DFT results

crystal; system; functional; remark; C_Q(¹¹⁵In) [MHz]; asymmetry η_Q of the quadrupole coupling tensor
am-InGaZnO4; "In atom (bonded to 5 O and 1 H; to 5 O without the defect; 1.79 Å from the defect) at interstitial H (charge -1; as H on metal; nearest metals Zn at 1.7 Å, In at 1.8 Å, Zn at 2.8 Å, In at 2.8 Å and Ga at 2.9 Å)"; DFT (r2SCAN); "such values missed their lab check, which had only other elements; a learned potential made the glass; usually not the lowest form at this charge; the sign means little, as η is near 1"; -342; 0.95